{"compound": "Sr2GdRuO6", "space_group": "I4/m, no. 87", "method": "DFT-r2SCAN", "volume [Å³/atom]": 13.9}
{"compound": "BeGaAsTe", "space_group": "P1, no. 1", "method": "DFT-r2SCAN", "volume [Å³/atom]": 22.7}